Computed values

r²SCAN run on In7AlSb8 [Amm2], neutral In vacancy (site 2 of 4), 32-atom cell, from the pure elements finished: E_f = 2.70 eV
HSE06 run on rhombohedral Ca₂Pd₃Sn₂ [R3m], neutral Ca vacancy defect (13-fold site), supercell size: 28 atoms, reference: pure elements (remark: doubtful: it includes the strain energy of another functional's geometry) finished: E_f = 1.38 eV
vdW-DF2 run on tetragonal MnAgAl₂ [P4/mmm], neutral Mn antisite on the Ag site, supercell size: 32 atoms, reference: pure elements (remark: doubtful: it includes the strain energy of another functional's geometry) finished: E_f = -0.32 eV
revTPSS run on hexagonal Zr₆FeAl₂ [P6̄2m], neutral Fe antisite on the Al site, supercell size: 27 atoms, reference: pure elements (remark: doubtful: it includes the strain energy of another functional's geometry) finished: E_f = 1.50 eV
r²SCAN run on monoclinic ordered Hg₀.₂₅Zn₀.₇₅S₀.₇₅Te₀.₂₅ [Cm], neutral S vacancy defect (site 3 of 3), supercell size: 32 atoms, reference: pure elements finished: E_f = 3.54 eV
HSE06 run on tetragonal Y₂AuZn₇ [P4̄m2], neutral Zn vacancy defect (site 4 of 5), supercell size: 30 atoms, reference: pure elements (remark: doubtful: it includes the strain energy of another functional's geometry) finished: E_f = 0.89 eV
rMS-RPBEl run on copper(III) fluoride, neutral F vacancy defect in a sheet, F-rich case, periodic cell with 32 atoms (remark: doubtful: it includes the strain energy of another functional's geometry) finished: E_f = 1.40 eV
vdW-DF2 run on monoclinic aluminum thiophosphate [C2/m], neutral P self-interstitial, supercell size: 48 atoms, reference: pure elements (remark: doubtful: it includes the strain energy of another functional's geometry) finished: E_f = 2.96 eV